Computed values

r²SCAN predicts that the point defect Al_Nb (7-fold site) in Nb₅Te₄ in I4/m, #87 (6.67% Al) (remark: doubtful: the cells may differ in a second way, such as a distortion that only some of them made, so their differences needn't come from the stated change) has a DOS within ~0.4 eV of EF of 0.501 states/eV per atom. r²SCAN predicts that Li substituting for Zn in Sc2Rh4ZnSn in R-3m (1 in 4) has a DOS within ~0.4 eV of EF of 0.216 states/eV per atom. HSEsol gives CdMo23Ir8 in I-4m2 a DOS within ~0.4 eV of EF of 0.740 states/eV per atom. GGA-PBEsol gives a neutral H vacancy (4-fold site) in LuCoH3 in Cmcm (30-atom cell) a DOS within ~0.4 eV of EF of 0.256 states/eV per atom. HSE gives Co substituting for Cu (site 1 of 2) in Ba2YCu4O8 in Cmmm (12.5% Co) (remark: doubtful: the cell isn't fully relaxed) a DOS within ~0.4 eV of EF of 0.002 states/eV per atom, a total magnetization of the cell of 4 μB and a largest atomic spin magnetic moment of 1.805 μB. MS-B86bl predicts that Sn₃Si₂ in Imma, #74 has a DOS within ~0.4 eV of EF of 0.089 states/eV per atom. SCAN+rVV10 gives the point defect Hg_In in InBi in P-6m2, #187 (1 in 18) (remark: doubtful: the cells may differ in a second way, such as a distortion that only some of them made, so their differences needn't come from the stated change) a DOS within ~0.4 eV of EF of 0.465 states/eV per atom. HSE12s gives the point defect V_Mg (q = 0) (site 1 of 4) in Mg₇CuO₈ in P4/mmm, #123 (32-atom cell) (remark: doubtful: a missing or small moment may come from starting with too little spin, or none) a DOS within ~0.4 eV of EF of 0.000 states/eV per atom.